DFT results

compound; symmetry; method; remark; m_e* [mₑ]
Zn3CdCl6Br2; P3m1; PBE+D3; -; 0.36
Sn3GeSi4C8; R3m, no. 160; GGA-PBEsol; -; 0.32
Ge4S2SeTe; Pm, no. 6; GGA-PBE; doubtful: the gap is so narrow that the bands may be inverted; 0.15
Ga2TeSe; P6_3mc, no. 186; PBE+D3(BJ); -; 0.09